Calculated properties

LAK ΔSCF on r²SCAN geometries gives an O atom (neighbours Ga at 1.88 Å (which has 4 O), Zn at 2.02 Å (3 O), Zn at 2.06 Å (5 O), In at 2.34 Å (3 O); 2.62 Å from the defect) at an O vacancy (charge 0; the missing O was bonded to 1 In, 1 Ga and 1 Zn; nearest metals In at 1.6 Å, Ga at 1.6 Å, Zn at 2.7 Å, Zn at 3.1 Å and Ga at 3.4 Å) in InGaZnO4 (amorphous) (remark: not checked against measurements; a learned potential made the glass) an O 1s binding energy relative to the average for oxygen in the defect-free film of 0.32 eV.